{"formula": "bare CoSi2(111), ending in a Si-Co-Si trilayer", "case": "ordered monolayer of the thiol C8H18S (R-SH → RS* + ½ H2, R = octyl), surface density 3.28 molecules per nm², 2 in each cell", "xc": "rev-vdW-DF2", "remark": "not checked against measurements", "reaction energy per molecule (from the uncoated surface and the gas, negative if favourable) [eV]": -2.04, "reaction energy per area (from the uncoated surface and the gas, negative if favourable) [eV/nm²]": -6.7, "work function of the uncoated surface [eV]": 5.32}
{"formula": "clean Pd(111)", "case": "ordered monolayer of the phosphonic acid C8H19O3P (R-PO(OH)2 → RPO3H* + ½ H2, R = octyl), surface density 5.09 molecules per nm², 1 in each cell", "xc": "rev-vdW-DF2", "remark": "not checked against measurements; r2SCAN+rVV10's magnetism here may be an artefact", "reaction energy per molecule (from the uncoated surface and the gas, negative if favourable) [eV]": -1.42, "reaction energy per area (from the uncoated surface and the gas, negative if favourable) [eV/nm²]": -7.2, "work function of the uncoated surface [eV]": 5.60}
{"formula": "clean rutile SnO2(110) slab", "case": "ordered monolayer of the alcohol C10H5F17O (R-OH → RO* + H*, R = 1H,1H,2H,2H-perfluorodecyl, H* on a surface anion), surface density 1.86 molecules per nm², 2 in each cell", "xc": "r2SCAN+rVV10 on rev-vdW-DF2 geometries", "remark": "not checked against measurements; sensitive to the slab's thickness", "reaction energy per molecule (from the uncoated surface and the gas, negative if favourable) [eV]": -2.97}
{"formula": "Si(111), with one OH on each top Si atom", "case": "ordered monolayer of the silanetriol C10H7F17O3Si (O-H* + R-Si(OH)3 → O-Si(OH)2R* + H2O, R = 1H,1H,2H,2H-perfluorodecyl), surface density 3.13 molecules per nm², 2 in each cell", "xc": "BEEF-vdW on rev-vdW-DF2 geometries", "remark": "not checked against measurements; the silanes aren't cross-linked", "reaction energy per molecule (from the uncoated surface and the gas, negative if favourable) [eV]": -1.49}
{"formula": "bare GaN(10-10)", "case": "ordered monolayer of the amine C18H39N (R-NH2 → RNH2*, R = octadecyl), 3.04 molecules per nm², 1 per cell", "xc": "optB88-vdW on rev-vdW-DF2 geometries", "remark": "not checked against measurements; protons moved, so the layer isn't quite the equation's product", "reaction energy per molecule (from the uncoated surface and the gas, negative if favourable) [eV]": -4.12}
{"formula": "alpha-phase Al2O3 with a clean exposed (0001) plane", "case": "ordered monolayer of the carboxylic acid C8H8O2 (R-COOH → RCOO* + H*, R = benzyl, H* on a surface anion), surface density 5.11 molecules per nm², 2 in each cell", "xc": "r2SCAN+rVV10 on rev-vdW-DF2 geometries", "remark": "not checked against measurements; includes a rearrangement of the surface", "reaction energy per molecule (from the uncoated surface and the gas, negative if favourable) [eV]": -2.79}
{"formula": "pristine RuAl(110)", "case": "ordered monolayer of the alcohol C18H38O (R-OH → RO* + ½ H2, R = octadecyl), surface density 5.32 molecules per nm², 2 in each cell", "xc": "optB88-vdW on rev-vdW-DF2 geometries", "remark": "not checked against measurements; r2SCAN+rVV10's magnetism here may be an artefact", "reaction energy per molecule (from the uncoated surface and the gas, negative if favourable) [eV]": -3.18}
{"formula": "clean Au(111)", "case": "ordered monolayer of the phosphonic acid C12H11O3P (R-PO(OH)2 → RPO3H* + ½ H2, R = biphenyl-4-yl), surface density 4.58 molecules per nm², 2 in each cell", "xc": "rev-vdW-DF2", "remark": "not checked against measurements; without the herringbone reconstruction", "reaction energy per molecule (from the uncoated surface and the gas, negative if favourable) [eV]": -1.11, "reaction energy per area (from the uncoated surface and the gas, negative if favourable) [eV/nm²]": -5.1, "work function of the uncoated surface [eV]": 5.48}
{"formula": "clean rutile GeO2(110) slab", "case": "ordered monolayer of the thiol C6H6S (R-SH → RS* + H*, R = phenyl, H* on a surface anion), surface density 3.74 molecules per nm², 2 in each cell", "xc": "rev-vdW-DF2", "remark": "not checked against measurements; sensitive to the slab's thickness", "reaction energy per molecule (from the uncoated surface and the gas, negative if favourable) [eV]": -1.33, "reaction energy per area (from the uncoated surface and the gas, negative if favourable) [eV/nm²]": -5.0}
{"formula": "clean Pt(111)", "case": "ordered monolayer of the phosphonic acid C11H25O3P (R-PO(OH)2 → RPO3H* + ½ H2, R = undecyl), surface density 3.75 molecules per nm², 1 in each cell", "xc": "r2SCAN+rVV10 on rev-vdW-DF2 geometries", "remark": "not checked against measurements", "reaction energy per molecule (from the uncoated surface and the gas, negative if favourable) [eV]": -1.91, "work function of the uncoated surface [eV]": 5.84}
{"formula": "clean Mo(110)", "case": "ordered monolayer of the alcohol C4H10O (R-OH → RO* + ½ H2, R = butyl), surface density 4.77 molecules per nm², 1 in each cell", "xc": "optB88-vdW on rev-vdW-DF2 geometries", "remark": "not checked against measurements", "reaction energy per molecule (from the uncoated surface and the gas, negative if favourable) [eV]": -2.04}
{"formula": "bare anatase TiO2(101)", "case": "ordered monolayer of the carboxylic acid C8H8O2 (R-COOH → RCOO* + H*, R = benzyl, H* on a surface anion), 3.45 molecules per nm², 2 per cell", "xc": "optB88-vdW on rev-vdW-DF2 geometries", "remark": "not checked against measurements", "reaction energy per molecule (from the uncoated surface and the gas, negative if favourable) [eV]": -2.01}
{"formula": "clean Nb(110)", "case": "ordered monolayer of the thiol C8H18S (R-SH → RS* + ½ H2, R = octyl), surface density 5.21 molecules per nm², 2 in each cell", "xc": "rev-vdW-DF2", "remark": "not checked against measurements", "reaction energy per molecule (from the uncoated surface and the gas, negative if favourable) [eV]": -3.14, "reaction energy per area (from the uncoated surface and the gas, negative if favourable) [eV/nm²]": -16.3, "work function of the uncoated surface [eV]": 4.70}
{"formula": "pristine TiN(100)", "case": "ordered monolayer of the phosphonic acid C18H39O3P (R-PO(OH)2 → RPO3H* + ½ H2, R = octadecyl), surface density 3.74 molecules per nm², 1 in each cell", "xc": "r2SCAN+rVV10 on rev-vdW-DF2 geometries", "remark": "not checked against measurements", "reaction energy per molecule (from the uncoated surface and the gas, negative if favourable) [eV]": -4.81, "work function of the uncoated surface [eV]": 2.80}
{"formula": "bare hexagonal La2O3(0001)", "case": "ordered monolayer of the carboxylic acid C9H18O2 (R-COOH → RCOO* + H*, R = octyl, H* on a surface anion), 4.99 molecules per nm², 2 per cell", "xc": "optB88-vdW on rev-vdW-DF2 geometries", "remark": "not checked against measurements; includes a rearrangement of the surface", "reaction energy per molecule (from the uncoated surface and the gas, negative if favourable) [eV]": -2.54}
{"formula": "pristine RuO2(110)", "case": "ordered monolayer of the phosphonic acid C6H7O3P (R-PO(OH)2 → RPO3H* + H*, R = phenyl, H* on a surface anion), surface density 5.1 molecules per nm², 2 in each cell", "xc": "r2SCAN+rVV10 on rev-vdW-DF2 geometries", "remark": "not checked against measurements; r2SCAN+rVV10's magnetism here may be an artefact; not every molecule is bonded to the surface; protons moved, so the layer isn't quite the equation's product; without spin, though the layer may be magnetic", "reaction energy per molecule (from the uncoated surface and the gas, negative if favourable) [eV]": -2.75}